First-principles data

lanthanum orthovanadate(100) (P4/nbm), 8.6 Å film / r²SCAN / EA: 4.0 eV